Calculated properties

Measurements on ZrV2 (Fd-3m) find a density of 6.4 g/cm³. We ran r²SCAN on C15 ZrV2 (Fd-3m) and found that its mass per unit volume is 6.28 g/cm3, its energy relative to competing phases is 63 meV per atom, its atomisation energy per atom is 4.95 eV per atom and its N(EF) is 1.42 per eV per atom.